Computed values

| Crystal | Space group | Functional | Remark | Result |
|---|---|---|---|---|
| SiS2(110)/GaAs(110) junction, fit 2 | - | r²SCAN+rVV10 with HSE06 band edges | - | band offset VBM(SiS2) − VBM(GaAs) -2.06 eV; band offset CBM(SiS2) − CBM(GaAs) 0.511 eV |
| NiGe(101) deposited on Sr2PdO3(001) | - | r²SCAN+rVV10 | - | shortest distance across the interface 1.91 Å; interface dipole (ID) 2.71 eV |
| Ir(110) deposited on CdCl2(0001) | - | r²SCAN+rVV10 | - | shortest distance across the interface 2.58 Å; interface dipole (ID) 0.913 eV |
| interface of NaTaO3 with Sr0.5Ca0.5Sn0.25Ti0.75O3 (substrate: K0.5Ag0.5TaO3(001)) | - | a dielectric-dependent hybrid with spin–orbit coupling | this method failed a lab check: barrier for electrons | band offset CBM(Sr0.5Ca0.5Sn0.25Ti0.75O3) − CBM(NaTaO3) -0.146 eV |
| TlSbTe2(10-11)/CuInSe2(110) junction | - | r²SCAN+rVV10 with HSE06 band edges | - | band offset VBM(TlSbTe2) − VBM(CuInSe2) 0.818 eV; band offset CBM(TlSbTe2) − CBM(CuInSe2) 0.187 eV |
| RbCl(110)/BaO(100) junction | - | r²SCAN+rVV10 with HSE06 band edges | - | band offset VBM(RbCl) − VBM(BaO) -2.53 eV; band offset CBM(RbCl) − CBM(BaO) 0.533 eV |
| ScZn on amorphous HfO2 | - | r2SCAN meta-GGA | a learned potential made the glass | Φ_m of the separated electrode 3.15 eV; unrelaxed interfacial separation energy per unit area 3.38 J/m² |
| CaSe(100)/AlP(110) junction | - | r²SCAN+rVV10 with HSE06 band edges | - | band offset VBM(CaSe) − VBM(AlP) 0.00162 eV; band offset CBM(CaSe) − CBM(AlP) 0.583 eV |
| CoSi2(111) deposited on AlN(10-10), fit 2 | - | r²SCAN+rVV10 | this method failed a lab check: work of separation | work of separation per unit area 2.41 J/m² |
| Li2PtAl | F-43m | r²SCAN+rVV10 | - | r2SCAN+rVV10 work of adhesion W_ad with Al(111) 1.58 J/m²; wetting ratio with the aluminum (111) surface calculated using r2SCAN with the rVV10 van der Waals correction 0.719 |
| Na(100) deposited on KH(100) | - | r²SCAN+rVV10 | this method failed a lab check: work of separation | work of separation per unit area 0.168 J/m² |
| Ar(100)/BaS(100) junction | - | r²SCAN+rVV10 with HSE06 band edges | - | band offset VBM(Ar) − VBM(BaS) -6.06 eV; band offset CBM(Ar) − CBM(BaS) 1.29 eV |
| Au(111) deposited on Sr3BiN(100), fit 3 | - | r²SCAN+rVV10 with HSE06 band edges | this method failed a lab check: a barrier's change between two metals on one substrate | φ_Bn 0.763 eV |
| Sc4In2O | I4/mmm | r2SCAN meta-GGA | - | net spin moment 0.0 μB per atom |
| NaInSe2(10-14) deposited on CuInSe2(110) | - | r²SCAN+rVV10 | - | work of separation per unit area 0.495 J/m²; shortest distance across the interface 2.47 Å; interface dipole (ID) -0.941 eV |
| Cu(001) deposited on monoclinic tungsten trioxide-structured WO3(001) | - | r²SCAN+rVV10 | this method failed a lab check: a work of adhesion's change between two substrates | interface separation energy 0.900 J/m²; adhesion energy W_ad (capped at twice the metal's surface energy) 0.897 J/m²; contact angle θ 124 degrees |